PBE predicts that B2 ruthenium aluminide (under uniaxial strain of -4.5% in the [001] direction) (remark: without LO-TO splitting) has a highest-frequency Γ mode without LO–TO splitting of 321 cm^-1.
EAM (force field) predicts that NiAg (space group R-3m, No. 166) (remark: without LO-TO splitting) has a highest-frequency Γ mode without LO–TO splitting of 225 cm^-1.